Computed values

formula, space group, theory, cohesive energy with spin-orbit coupling [eV/atom]
RbPt2S3, R-3m, r²SCAN, 4.11
K2PtC2, P-3m1, r²SCAN, 4.57
MnTa2S6, P-1, r2SCAN+rVV10, 5.22
orthorhombic RbTaWO₆, No. 74, r²SCAN, 6.34
monoclinic LiScW₂O₈, No. 15, r²SCAN, 6.33
hexagonal K₃CaIr₂O₉, No. 194, r²SCAN, 4.37
triclinic C₃₀H₄₄P₂PtS₂, No. 2, r2SCAN+rVV10, 4.53
triclinic K₂MgWO₂(PO₄)₂, No. 1, r²SCAN, 5.46